DFT results

At the r2SCAN level, Al2In3Ti3 (P-62m) shows an energy of formation of -0.27 eV per atom.